Calculated properties

crystal	space group	method	magnetization M [μB/atom]
BeSi$_{4}$As$_{2}$	I4$_{1}$/amd, #141	r²SCAN	0.0